DFT results

freestanding ZrO$_{2}$ membrane with ($\bar{1}$11) faces and 6 cation layers, derived from the monoclinic P21/c polymorph, 2 H$_{2}$O adsorbed on each surface per 44 Å² cell by LDA on r2SCAN+rVV10 geometries (remark: not checked against measurements) -> relative energy ΔE taking the bulk m-phase (P21/c) and isolated H$_{2}$O at 0 K as zero 26.6 meV per cation
As-doped 3C-SiC (F-43m, 4.5×10²⁰ cm⁻³, 0.926% of Si sites substituted), periodically doped with neutral impurities, r2SCAN cell parameters from before doping, excluding SOC by r2SCAN (remark: the same calculation in HSE06 missed its lab check) -> optical mass m$_{opt}$ of the unperturbed host bands filled to the same electron concentration 0.327 m_e, unscreened Drude plasma frequency of the pure host with equivalent rigid-band electron doping 1.38 eV
zinc-blende ZnS(110), with one H2S for each top Zn, a third of them split into SH and H, O atom (in ClMoO2; bonded to Mo; accepting an H bond from S; one of 2 alike) of the adsorbed product of the step S-H* + MoO2Cl2 → S-MoO2Cl* + HCl, coverage = 0.82/nm2 by HSE06 ΔSCF on r2SCAN+rVV10 geometries (remark: not checked against measurements; the surface is metastable, as it has a lower form; the product may have lower forms; less sure, as electrons probably drifted into a level that the hole pulls down) -> O 1s CLS vs. Mo-bonded O in gas-phase MoO$_{2}$Cl$_{2}$ -2.84 eV
amorphous SiO$_{2}$ with 4.1 OH/nm², MoCl5 adsorbed on a full inhibitor layer of butyltrihydroxysilane (bound by Si(nBu)(OH)3 + H* → SiC4H11O2* + H2O; 2.8 per nm²), less one molecule per cell,, 1.45 nm² supercell by transition-state theory on HSE06-D3(BJ)//r2SCAN+rVV10 (remark: not checked against measurements; one patch of a glass that a learned potential made; the slab has a lower form; with estimated vibrations) -> activation energy for molecular desorption from the Arrhenius equation at 400 °C 1.42 eV, base-10 logarithm of the rate constant for desorption of the intact molecule in s⁻¹ at 250 °C 5.0, base-10 logarithm of the rate constant for desorption of the intact molecule in s⁻¹ at 400 °C 8.0, base-10 logarithm of the rate constant for desorption of the intact molecule in s⁻¹ at 550 °C 10.0
gas-phase reaction RhCp(C2H4)2 + H2 → RhH(C2H4)2 + CpH by r2SCAN-D4//PBE0-D3(BJ) (remark: not checked against measurements; the saddle lies below the separated products; oxidative addition wasn't searched) -> ΔH^‡ at 298 K for one step, referenced to isolated reactants 145.4 kJ mol⁻¹
polar orthorhombic (Pca21) Hf0.5Zr0.5O2 with Al on 6.25% of the cation sites, Y on 6.25% of the cation sites and compensating vacancies on 3.12% of the O sites, stress-free, one quasi-random Hf14Zr14Al2Y2O62 cell, uniform polarization reversal with oxygen crossing the cation planes, through Pbcm by LDA (remark: the same calculation in r2SCAN+rVV10 missed its lab check; real films switch at far lower fields) -> intrinsic coercive field from the maximum slope of the switching path, forward 15.6 MV/cm, ideal coercive field from the steepest point of the switching energy profile, backward 17.5 MV/cm
Br-loss channel forming SnO⁻ in DEA to gaseous SnOBr by PBE0-D3(BJ)//ωB97X-D3(BJ) (remark: not checked against measurements) -> 0 K thermochemical threshold energy 0.87 eV
the gas-phase reaction chd → cyclo[CH2CHCHCHCHCH] + H, chd: 1,3-cyclohexadiene by CCSD(T)//PBE0-D3(BJ) -> enthalpy of reaction at 298 K 317.6 kJ mol⁻¹